Computed values

Crystal, System, Theory, Remark, Result
reaction Ti(N(CH3)2)3(Cp)* + H* → Ti(N(CH3)2)3* + CpH* on Al-terminated γ-TiAl(110), -, harmonic transition-state theory on rev-vdW-DF2, "this method missed its lab check on barriers; the program warned about an electronic state; only an estimate, as no saddle converged", "log10 of the forward rate constant in s⁻¹ (200 °C, per site at unit coverages) -5.5; log10 of the forward rate constant in s⁻¹ (300 °C, per site at unit coverages) -2.2; log10 of the forward rate constant in s⁻¹ (400 °C, per site at unit coverages) 0.1; log10 of the backward rate constant in s⁻¹ (300 °C, per site at unit coverages) -5.2"
Si0.5Ge0.5(100)-(2×1):H (one H per dimer atom), "etch step (*Si)2SiH2 + H(g) → (*Si)SiH3 + *Si• (H• breaking the Si-Si back bond; once the site has reacted with 1 H2), at a site with one Si that starts bonded to H at 1.49, H at 1.49, Si at 2.35 and Si at 2.35 Å, whose 2.35 Å bond breaks, 1.22 nm² cell", r²SCAN+rVV10, "this method missed its lab check on barriers; for an etchant aimed at that atom, though a free one may go elsewhere; no saddle was found; one random arrangement of the alloy; semilocal DFT tends to lower or remove radicals' barriers", activation barrier (from the start of the path) 0.00 eV